DFT results

bare non-crystalline InGaZnO₄, F atom (in a molecule with no bond to the surface; bonded to Cl; 2.0 Å above the adsorbate-free surface's top heavy atom) of intact adsorbed ClF3, coverage 0.86 per nm² | PBEsol ΔSCF on r²SCAN+rVV10 geometries (remark: its lab check passed, but had no case like this; one small patch, and a learned potential made the glass; partly dissociated, with a bond stretched by over 18%; at best metastable, as a reacted form is lower; less sure, as electrons probably drifted into a level that the hole pulls down; a charge-transfer final state, so the main line may lie higher) | F 1s core-level binding energy (CLBE, from the surface's pre-adsorption vacuum level, aligned to one measured peak): 690.64 eV
bare, unpassivated (001) surface of the C54 polymorph of TiSi₂, F atom (in F3S; bonded to S; F-S 1.73 Å) of reacted SF6 (split into F3S (on Si) and 3 × F (on Ti)), coverage 0.64 per nm² | r²SCAN ΔSCF on r²SCAN+rVV10 geometries (remark: its lab check passed, but had no case like this; the thin slab distorts; the surface is metastable, as it has a lower form; other products may be lower; a charge-transfer final state, so the main line may lie higher) | F 1s core-level binding energy relative to E_F (calibrated against one experimental peak): 683.56 eV